Computed values

| Crystal | Space group | Case | Theory | Remark | Result |
|---|---|---|---|---|---|
| KNdW2O8 | C2/m | neutral W vacancy (4-fold site), 24-atom cell | HSE06 | doubtful: the result may owe much to the strain of another method's geometry | calculated largest Eg near the Fermi energy 3.230 eV; calculated occupied-unoccupied gap 3.230 eV |
| Hf4FePt | P4/mcc | (101) surface, 6.3 Å film | r2SCAN+rVV10 | - | electronic DOS in a window of about ±0.2 eV centered on the Fermi energy 0.967 states/eV per atom |
| MgV2O2F8 | - | neutral F monovacancy (site 2 of 3) in a sheet, 26-atom cell | SOGGA | - | total spin magnetic moment of the cell 1 μB; highest spin moment of any atom 0.474 μB |
| SnPt7Al4 | Cm, #8 | close pair | HSE06 | doubtful: it includes the strain energy of another functional's geometry | pair interaction energy (negative = attractive) 1.259 eV |
| Sr2CaAg6 | P6/mmm | (10-10) surface, 21.2 Å film | AM05 | doubtful: it includes the strain energy of another functional's geometry | surface energy γ 0.8 J m-2 |
| PtAgCuAl3 | Pmm2, #25 | Mn on the Cu site, 1 in 4 | r2SCAN | - | electronic DOS in a window of about ±0.4 eV centered on the Fermi energy 0.411 states/eV per atom; spin polarization P close to the Fermi level -8.31 %; total spin magnetic moment of the cell 3.204 μB; highest spin moment of any atom 3.614 μB |
| tantalum monoxide (1 1 0) | Pm-3m, #221 | 6.9 Å film | AM05 | - | electronic DOS in a window of about ±0.2 eV centered on the Fermi energy 0.662 states/eV per atom |
| Rb2ZrClBr5 | I4mm, #107 | Se on the Cl site, 1 in 4 | r2SCAN | doubtful: the cell's symmetry or starting geometry may have kept it from a lower structure | energy of substitution 3.1 eV |